non-crystalline SiO₂ with 4.1 surface OH groups per square nanometer, bis(ethylcyclopentadienyl)ruthenium adsorbed on a full inhibitor layer of butylphosphonic acid (bound by BuPO3H2 + OH* → PC4H10O3* + H2O; 3.4 per nm²), 1.45 nm² cell by transition-state theory on HSE06-D3(BJ)//r²SCAN+rVV10 (remark: not checked against measurements; one patch of a glass that a learned potential made; the slab has a lower form; with estimated vibrations) → Ea(molecular desorption, 250 °C) in the Arrhenius rate law 0.64 eV, log10 k_des (k_des in s⁻¹) for desorption of the intact molecule at 150 °C 10.6, log10 k_des (k_des in s⁻¹) for desorption of the intact molecule at 250 °C 12.1, log10 k_des (k_des in s⁻¹) for desorption of the intact molecule at 350 °C 13.1